DFT results

r2SCAN molecular dynamics predicts that one impact of a neutral 50 eV Ar atom on α-cristobalite SiO2(101) with 4.9 single silanols per nm² (incident along the normal, aimed at a point 0.1 Å from the highest Si atom, on a line that passes 0.87 Å from O at the top and 1.68 Å from H 0.1 Å above the top, slab at 0 K) (remark: one trajectory, not a mean) has a greatest depth of the Ar (below the host's highest atom, negative above it) of 0.44 Å, a closest approach of the projectile to any H atom of 2.06 Å, a closest approach of the projectile to any O atom of 1.54 Å, a closest approach of the projectile to any Si atom of 1.59 Å, a greatest recoil energy of any of the slab's Si atoms of 6.03 eV and a greatest recoil energy of any of the slab's O atoms of 17.11 eV. r2SCAN molecular dynamics gives one impact of a neutral 50 eV Ar atom on Si(111), with one H on each top Si atom, after 5.2 exchanges per nm² of H for F (incident along the normal, aimed at a point 0.1 Å from the highest Si atom, on a line that passes 0.10 Å from H 1.5 Å above the top and 0.10 Å from Si at the top, slab at 0 K) (remark: one trajectory, not a mean) a greatest depth of the Ar (below the host's highest atom, negative above it) of 1.41 Å, a closest approach of the projectile to any H atom of 1.12 Å, a closest approach of the projectile to any Si atom of 1.62 Å, a greatest recoil energy of any of the slab's Si atoms of 21.96 eV, a greatest recoil energy of any of the slab's F atoms of 0.16 eV and a greatest recoil energy of any of the slab's H atoms of 13.86 eV. r2SCAN molecular dynamics predicts that one impact of a neutral 35 eV Ar atom on Mo(110) covered by a half-monolayer O adlayer in threefold hollows, (2×1) periodicity (0° incidence, targeted 0.1 Å from the highest atom, which is O, passing 0.10 Å from O 1.1 Å over the top and 1.65 Å from Mo level with the top, 0 K slab) (remark: one trajectory, not a mean) has a greatest depth of the Ar (below the host's highest atom, negative above it) of -1.35 Å, a closest approach of the projectile to any Mo atom of 2.29 Å, a closest approach of the projectile to any O atom of 1.37 Å, a greatest recoil energy of any of the slab's Mo atoms of 11.24 eV and a greatest recoil energy of any of the slab's O atoms of 21.45 eV. r2SCAN molecular dynamics gives one impact of a neutral 25 eV Ar atom on hydroxylated m-HfO2(-111) slab, 2.3 OH nm⁻² terminal and 2.3 OH nm⁻² bridging, after exchanging 4.6 OH per nm² for F (θ = 0°, impact point 0.1 Å from the uppermost Hf atom, impact parameter 1.88 Å to an F at +0.6 Å and 0.10 Å to an Hf at −0.4 Å relative to the top, Ts = 0 K) (remark: one trajectory, not a mean) a greatest depth of the Ar (below the host's highest atom, negative above it) of -1.12 Å, a closest approach of the projectile to any F atom of 2.09 Å, a closest approach of the projectile to any Hf atom of 1.56 Å and a closest approach of the projectile to any O atom of 2.42 Å. r2SCAN molecular dynamics predicts that one impact of a neutral 50 eV Ar atom on (0001) surface of β-Si3N4 bearing 6.0 F and 6.0 NH per nm² (incident at 0° to the surface normal, trajectory 0.15 Å from H (height 0.7 Å above the top) and 0.52 Å from N (depth 0.2 Å below the top), 0 K slab) (remark: one trajectory, not a mean) has a greatest depth of the Ar (below the host's highest atom, negative above it) of 1.03 Å, a closest approach of the projectile to any F atom of 2.13 Å, a closest approach of the projectile to any H atom of 1.26 Å, a closest approach of the projectile to any N atom of 1.62 Å, a closest approach of the projectile to any Si atom of 1.87 Å and a greatest recoil energy of any of the slab's Si atoms of 2.39 eV.